Calculated properties

Ag2CdGeSeTe3 (space group No. 8) by GGA-PBEsol (remark: without LO-TO splitting) -> highest zone-center phonon 235 cm-1